Computed values

crystal & symmetry & theory & calculated direct gap Eg^dir [eV] \\
\hline
FeBrCl & I-4 & r²SCAN+U & 2.93 \\